Calculated properties

Task: estimate the LDA result for AgCrS2(11-20) surface in R3m (6.9 Å thin film).
Answer: electron affinity (EA) 4.9 eV

Task: estimate the LDA (VWN) result for a (111)-oriented slab of LuGa3 (roughly 10 Å in thickness, outermost Ga sites occupied by In) (remark: doubtful).
Answer: N(E) within ~0.2 eV of EF 0.479 states/eV per atom

Task: estimate the PET-MAD-S 1.6 (machine-learned potential) result for HfGeO4(001) surface in P2/c (9.9 Å thin film).
Answer: surface energy γ 1.2 J m⁻²

Task: estimate the PW91 result for a (110)-oriented slab of Mo (roughly 9 Å in thickness, outermost Mo sites occupied by W).
Answer: workfunction 5.0 eV